First-principles data

Compound; Symmetry; System; Method; Remark; Result
HfN; Fm-3m; gold hopping between interstitial positions; PBEsol on r2SCAN geometries; not checked against measurements; "migration barrier in all three dimensions 2.58 eV; solution energy at the highest saddle point, relative to bulk Au 13.15 eV; E_int − E_min, with E_int for the true interstitial and E_min for the lowest-energy form, on a host site 2.51 eV; direct interstitial hopping barrier (no intermediate substitutional configuration) 0.07 eV"
Si0.5Ge0.5(100)-(2×1) with one Cl on each dimer atom, after exchanging 4.9 Cl per nm² for F; -; 1.23 nm² slab cell; r2SCAN+rVV10; "a rebuilt layer, which a real surface needn't reach; from a provisional projection; one random arrangement of the alloy"; "avg. ICOHP(Si–Ge) before modification (intact back bonds, lifted surface Si bound to 3 added F) -4.80 eV; average ICOHP of the intact Si–Ge back bonds after modification for a lifted surface Si atom bonded to 3 added F -6.15 eV"
CHCOH_ads on rhodium (211); -; -; rev-vdW-DF2; -; "zero-point energy change on adsorption (ΔZPE) 0.08 eV; sum of net atomic Bader charges over the adsorbate -0.29 e; work function change upon adsorption at one adsorbate per 1.07 nm² -0.06 eV; wavenumber of the stiffest harmonic adsorbate mode 3521 cm^-1"
clean silicon (111) surface with a 2×2 array of adatoms; -; "reaction PH3(g) → PH2* + H* (dissociative adsorption; PH2 goes to the Si rest atom and H to the Si adatom) at an adatom and the nearest rest atom (bare Si and bare Si), in-plane supercell area 1.54 nm²"; r2SCAN+rVV10; not checked against measurements; reaction energy from separated reactants to product -2.03 eV